## gaseous Mo(C2Me2)(CO)5, C2Me2: 2-butyne
ωB97M-V//PBE0-D3(BJ) results
ground-state spin multiplicity: 1

## gas-phase ion-pair formation e⁻ + SeCl(OMe) → SeCl⁻ + OCH3⁺ (rearranged) + e⁻
B2GP-PLYP-D3(BJ)//ωB97X-D3(BJ) results
remark: not checked against measurements
thermochemical reaction threshold ΔE(0 K): 7.12 eV

## elementary reaction Ru(acac)3(ads) → Ru(CH3C(O)CHC(CH2)O)(acac)2(ads) + H(ads) on the Ru(0001) surface, acac: acetylacetonate
r²SCAN+rVV10//rev-vdW-DF2 results
remark: this method puts whole depositions too far uphill; an adsorbed state has a lower form, perhaps behind a barrier; close to its periodic image, so may depend on the cell's size
reaction energy with each species adsorbed separately: -2.33 eV

## gaseous H3PO3, name: phosphonic acid
CCSD(T)//ωB97X-D3(BJ) results
remark: not checked against measurements
adiabatic ionisation potential (AIP): 10.76 eV

## gas-phase dissociative ionization e⁻ + Co(tmeda) → Co + tmeda⁺ + 2 e⁻, tmeda: tetramethylethylenediamine
B2GP-PLYP-D3(BJ)//ωB97X-D3(BJ) results
remark: not checked against measurements; a ground state's spin is unsure; an electronic state is unsure
thermochemical reaction threshold ΔE(0 K): 7.60 eV

## gaseous CF3OH, name: trifluoromethanol
ωB97M-V without VV10//ωB97X-D3(BJ) results
μ_tot: 1.94 D
mean electronic polarisability at zero frequency: 3.41 Å^3

## a regular As-As bond near the interface of Al2O3 on As-terminated In0.5Ga0.5As(001), 1.2 Å into the In0.5Ga0.5As from interface 2, the lower As-terminated (001) face of In0.5Ga0.5As against Al2O3, total charge 0, reaction: As-As + H2 → As-H + H-As
DFT-r2SCAN results
remark: one path at one site in one model; a higher saddle may be missing; more than one step, with one saddle converged; not checked against measurements
saddle-point energy relative to the neutral site and H2 at infinite separation: 0.94 eV

## normal Hf-O bond near the interface of a-HfO2 on a-In2O3, 2.0 Å into the amorphous HfO2 from interface 1, total charge 0, reaction: Hf-O + H2 → Hf-H + H-O
HISS results
remark: one path at one site in one model; an end point may not be fully relaxed; more than one step, with one saddle converged; the path dips below its end; the products have a lower arrangement; not checked against measurements
E_TS − E_FS: 0.43 eV

## N dangling bond (backed by three Ga) near the interface of Al2O3 on Al0.25Ga0.75N(0001), 1.0 Å into the Al0.25Ga0.75N from interface 2, the N face, (000-1), of Al0.25Ga0.75N against Al2O3, total charge +1, reaction: among the atoms of N-H + H on an anion, a step that breaks N-H and O-H and forms N-H and O-H
DFT-r2SCAN results
remark: one path at one site in one model; not checked against measurements
reaction energy: 0.00 eV

## amorphous TiO2, one H2O molecule
transition-state theory on r²SCAN+rVV10 results
remark: not checked against measurements; a learned potential made the glass; for the intact gas, which may also react with the glass; uncertain by an order of magnitude or more; a real film may be far more permeable; in some cells the gas reacts beyond the saddle, or a lower path may be missing, or the gas only turns or shifts at the saddle
dilute-gas permeability at 200 °C (log10 of the value in mol/(m s Pa), median of 5 cells): -32.0
dilute-gas permeability at 400 °C (log10 of the value in mol/(m s Pa), median of 5 cells): -27.3

## entrance-channel complex of the protolysis TiI4(g) + (CH3)3CNH2(g) → Ti((CH3)3CNH)I3(g) + HI(g), singlet
PBE0-D3(BJ)//ωB97X-D3(BJ) results
remark: not checked against measurements
enthalpy relative to the separated reactants at 298 K: -59.0 kJ mol⁻¹

## breakdown of Al(C2H5)3Cl already adsorbed on Al/Ir-terminated IrAl(110) into Al(C2H5)2Cl* and C2H5*
harmonic transition-state theory on optB88-vdW//rev-vdW-DF2 results
remark: the same calculation in rev-vdW-DF2 missed its lab check on barriers; the barrier may be far too high, as the path may not begin at the reactant's lowest pose; the path may not begin at the reactant's pose; no saddle was found on the path
log10(k_rev/s⁻¹) at 300 °C, per site at unit coverages: 1.5